- Pb2Sb2O4ICl (Amm2): HSE06 avg. distance from Cl to its 20 NNs 3.790 angstrom